Computed values

Within r²SCAN+rVV10, a (110) slab of chalcopyrite AgInSe$_2$ [I$\bar{4}$2d, tetragonal] (outermost layer AgInSe$_2$, subsurface AgInSe$_2$) is found to have a specific surface energy of 0.46 J/m².